DFT results

intermediate in the aqueous oxidation of the Si-H bond of SiH(SiH3)2-H (a cluster model of silicon) by H2O2, 6 further explicit waters, etchant at 1 mol/L, multistep oxidation; at this point: adduct
functional: ωB97M-V/SMD//B3LYP-D4
Wiberg bond index of the Si–H bond to the leaving group: 0.79
IAO atomic charge at the Si centre: 0.33 e
IAO partial charge of the leaving hydrogen atom: -0.25 e
WBI(Si–O, new bond): 0.25

transition state in the aqueous oxidation of the Si-H bond of Si(CH3)3-H (a cluster model of hydrogen-rich SiC or SiCO) by peracetic acid, 3 further explicit waters, etchant at 1 mol/L, one-step oxidation; at this point: Si-O forms, H-O forms, Si-H breaks, O-O breaks and 2 H transfers
functional: ωB97M-V/SMD//B3LYP-D4
remark: probably too high, as this functional overestimates saddles with a long O-O bond
Wiberg bond index of the Si–H bond to the leaving group: 0.62
IAO atomic charge at the Si centre: 1.30 e
IAO partial charge of the leaving hydrogen atom: -0.08 e
Wiberg bond index of the forming Si–O bond: 0.09

intermediate in the aqueous oxidation of the Si-H bond of Si(SiH3)(OH)2-H (a cluster model of silicon) by ClO⁻, 3 further explicit waters, etchant at 1 mol/L, multistep oxidation; at this point: adduct
functional: ωB97M-V/SMD//B3LYP-D4
Wiberg bond index of the Si–H bond to the leaving group: 0.82
IAO atomic charge at the Si centre: 1.20 e
IAO partial charge of the leaving hydrogen atom: -0.21 e

transition state in the aqueous oxidation of the Si-H bond of Si-H at a corner of a ten-atom cage cut from silicon and capped with H, as on a (111) face (a cluster model of silicon) by H2O2 with HF, 3 further explicit waters, etchant at 1 mol/L, its parts already together, one-step oxidation; at this point: Si-O forms, H-O forms, Si-H breaks, O-O breaks and 4 H transfers
functional: ωB97M-V/SMD//B3LYP-D4
Wiberg bond index of the Si–H bond to the leaving group: 0.71
IAO atomic charge at the Si centre: 0.35 e
IAO partial charge of the leaving hydrogen atom: -0.10 e
Wiberg bond index of the forming Si–O bond: 0.38

second transition state in the aqueous oxidation of the Si-H bond of SiH2(GeH3)-H (a cluster model of SiGe) by H2O2 with HF, 3 further explicit waters, etchant at 1 mol/L, its parts already together, multistep oxidation; at this point: H-O forms, Si-H breaks and O-O breaks
functional: ωB97M-V/SMD//B3LYP-D4
Wiberg bond index of the Si–H bond to the leaving group: 0.71
IAO atomic charge at the Si centre: 0.69 e
IAO partial charge of the leaving hydrogen atom: -0.14 e

second transition state in the aqueous cleavage of the Si-H bond of Si(SiH3)F2-H (a cluster model of silicon) by HF2⁻ with NH4⁺, 3 further explicit waters, etchant at 1 mol/L, its parts already together, associative path; at this point: Si-F forms and H transfer
functional: ωB97M-V/SMD//B3LYP-D4
Wiberg bond index of the Si–H bond to the leaving group: 0.81
IAO atomic charge at the Si centre: 1.36 e
IAO partial charge of the leaving hydrogen atom: -0.26 e
Wiberg bond index of the forming Si–F bond: 0.20

the transition state in the aqueous oxidation of the Si-H bond of Si(SiH3)3-H (a cluster model of silicon) by H2O2, no further explicit waters, etchant at 1 mol/L, one-step oxidation; at this point: Si-O forms, H-O forms, Si-H breaks, O-O breaks and H transfer
functional: ωB97M-V/SMD//B3LYP-D4
remark: a closed shell was kept, though an open one is lower; probably too high, as this functional overestimates saddles with a long O-O bond
Wiberg bond index of the Si–H bond to the leaving group: 0.51
IAO atomic charge at the Si centre: 0.03 e
IAO partial charge of the leaving hydrogen atom: 0.08 e
Wiberg bond index of the forming Si–O bond: 0.13

intermediate in the aqueous oxidation of the Si-H bond of Si(SiH3)F2-H (a cluster model of silicon) by H2O2 with NH3, 3 further explicit waters, etchant at 1 mol/L, its parts already together, multistep oxidation; at this point: adduct
functional: ωB97M-V/SMD//B3LYP-D4
Wiberg bond index of the Si–H bond to the leaving group: 0.86
IAO atomic charge at the Si centre: 1.32 e
IAO partial charge of the leaving hydrogen atom: -0.22 e
WBI(Si–O, new bond): 0.53

the third transition state in the aqueous oxidation of the Si-H bond of SiF3-H by H2O2 with F⁻, 3 further explicit waters, etchant at 1 mol/L, its parts already together, multistep oxidation; at this point: Si-O breaks
functional: ωB97M-V/SMD//B3LYP-D4
Wiberg bond index of the Si–H bond to the leaving group: 0.79
IAO atomic charge at the Si centre: 1.76 e
IAO partial charge of the leaving hydrogen atom: -0.25 e

the first transition state in the aqueous oxidation of the Si-H bond of Si(SiH3)(OH)2-H (a cluster model of silicon) by H2O2 with HF, 3 further explicit waters, etchant at 1 mol/L, its parts already together, multistep oxidation; at this point: Si-O forms and 2 H transfers
functional: ωB97M-V/SMD//B3LYP-D4
Wiberg bond index of the Si–H bond to the leaving group: 0.86
IAO atomic charge at the Si centre: 1.21 e
IAO partial charge of the leaving hydrogen atom: -0.22 e
Wiberg bond index of the forming Si–O bond: 0.46

first transition state in the aqueous oxidation of the Si-H bond of SiH2(SiH3)-H (a cluster model of silicon) by H2O2 with F⁻, 3 further explicit waters, etchant at 1 mol/L, its parts already together, multistep oxidation; at this point: Si-F forms
functional: ωB97M-V/SMD//B3LYP-D4
Wiberg bond index of the Si–H bond to the leaving group: 0.84
IAO atomic charge at the Si centre: 0.46 e
IAO partial charge of the leaving hydrogen atom: -0.24 e
Wiberg bond index of the forming Si–F bond: 0.14